Simulation summary

HSE06 hybrid DFT predicts that SrLi2PtPb in I4mm has a volume of 23.2 Å³ per atom.
r2SCAN meta-GGA predicts that the Sc-Ti-Ga compound Sc2TiGa in #123 has a resistivity times mean free path, ρλ (in the basal plane) of 9.558 10⁻¹⁶ Ω m² and a resistivity times mean free path, ρλ (along c) of 24.59 10⁻¹⁶ Ω m².
r2SCAN meta-GGA gives PbCaS2 (lead calcium sulfide) in #166 a density of 5.155 g/cm³, a mean distance to the nearest neighbour of 2.897 Å, a lattice constant a of 4.120 Å, a lattice constant c of 20.47 Å and a mean distance from the Pb site to its 6 nearest neighbours of 2.991 Å.
r2SCAN meta-GGA predicts that Sc3InN4 (scandium indium nitride) in #215 has a volume of 14.7 Å³ per atom.
DFT (PBEsol) predicts that InMnVF6 in P312 has a bulk modulus of 35 GPa.
DFT-LDA predicts that Na2Ca2AsP in #115 has a mean electronic relative permittivity of 6.378, a long-wavelength refractive index (mean over directions) of 2.526 and a birefringence (extraordinary less ordinary index) of 0.001.
TASK predicts that InGa3AlAs5 (indium gallium aluminum arsenide) in #44 has a calculated band gap of 1.45 eV.
DFT-LDA gives the Sr-Mg-In-Sn compound SrMg2InSn in #107 a volume of 26.2 Å³ per atom.
r2SCAN meta-GGA predicts that AuZn5 in P-62m (at 10 GPa) has a lowest optical phonon at the zone centre (negative if imaginary) of 103.8 cm⁻¹.
evGW0@PBEsol gives MgZnGeSe4 in #82 a calculated band gap of 2.71 eV.
TM predicts that Al2Ga2PAsSb2 in #38 (remark: doubtful: the cell isn't fully relaxed) has a mean electron mass of 0.15 electron masses.
DFT-LDA gives Ba2SrSO6 in #225 a volume of 13.2 Å³ per atom.
vdW-DF3-opt1 gives MgBeSi2P4 in I-4 a calculated band gap of 1.25 eV.
HSE06 hybrid DFT predicts that Cu2FeSiS4 in I-42m (remark: not the ground state) has a net moment of 0.50 μB per atom.
r2SCAN meta-GGA gives CdInPS in #160 (-1.2% [0001] uniaxial strain) a lattice constant a of 4.177 Å, a lattice constant c of 20.22 Å, a density of 4.731 g/cm³, a mean distance to the nearest neighbour of 2.530 Å, a shortest distance from P to its first shell of neighbours of 2.531 Å and a longest distance from P to its first shell of neighbours of 2.531 Å.
r2SCAN0 predicts that MgCd4S2Se3 in #44 (-3% isotropic strain within the (001) plane) has a calculated smallest direct gap of 2.863 eV.